Computed values

Formula & Symmetry & Method & Result \\
\hline
tetragonal Sr$_2$AuZn$_4$Al$_3$ & No. 115 & r2SCAN meta-GGA & second-order elastic constant C$_{11}$ 103 GPa; second-order elastic constant C$_{12}$ 17.9 GPa; second-order elastic constant C$_{13}$ 55.2 GPa; second-order elastic constant C$_{33}$ 89.2 GPa; second-order elastic constant C$_{44}$ 23.5 GPa; second-order elastic constant C$_{66}$ 22.1 GPa \\
orthorhombic BaGa$_2$Se$_2$S$_2$ & No. 66 & r²SCAN+rVV10 & Pugh's ductility index (B/G) 1.84; longitudinal sound velocity v$_L$ 3.67 km s⁻¹; transverse elastic wave velocity v$_t$ 2.06 km s⁻¹; mean acoustic wave velocity 2.29 km s⁻¹; T$_{Debye}$ 227 K; κ$_{ph}$,min 0.48 W/m·K \\
GdGa6 & P4/nbm & r2SCAN meta-GGA & n(Ga 4p) per atom summed over filled states 2.0; mean energy of the filled gallium 4p states measured from the Fermi level -3.85 eV \\
orthorhombic Pd$_6$PtCu$_5$ & No. 65 & r2SCAN meta-GGA & C$_{abs}$/V of a small sphere in water (400–700 nm) 19 μm²/μm³; C$_{abs}$/V of a small sphere in water (700–1350 nm) 3.8 μm²/μm³ \\
tetragonal Zr$_2$Pt$_9$Ga & No. 123 & r2SCAN meta-GGA & average Bader charge of Zr 1.96 e; average Bader charge of Pt -0.54 e; average Bader charge of Ga 0.95 e \\
monoclinic Au$_4$AlGe & No. 15 & r2SCAN meta-GGA & electric field gradient V$_{zz}$ at Al 0.69 ×10²¹ V/m²; η$_Q$(Al) 0.51; absolute value of eQV_zz/h at the aluminum nucleus 2.44 MHz; highest zero-field quadrupole resonance frequency of the Al nuclei 0.700 MHz; electric field gradient V$_{zz}$ at Ge 2.87 ×10²¹ V/m²; η$_Q$(Ge) 0.85 \\
tetragonal Ca$_2$AlO$_4$ & No. 139 & r2SCAN meta-GGA & formation energy from the elements -2.96 eV per atom \\
tetragonal Cu$_2$MnGeTe$_4$ & No. 121 & r²SCAN+rVV10 & n(Ge 4p) per atom summed over filled states 2.4; n(Te 5s) per atom summed over filled states 1.8; occupied Te 5s band center relative to the valence band maximum -11.74 eV; n(Te 5p) per atom summed over filled states 4.6; occupied Te 5p band center relative to the valence band maximum -3.29 eV \\